Computed values

When Na3Ag2F4Br in Cm, monoclinic is calculated with DFT-r2SCAN, the mean separation ⟨d⟩ between silver and its 6 closest neighbors is 2.560 Å and the mean separation ⟨d⟩ between sodium and its 6 closest neighbors is 2.532 Å.